Simulation summary

With HSE06 hybrid DFT, we obtain for Zn2WTe2Cl4 (space group R3m) a theoretical energy gap of 1.49 eV. With r²SCAN+U, we obtain for Mg2MnO3 (space group C2/m) a theoretical energy gap of 2.98 eV.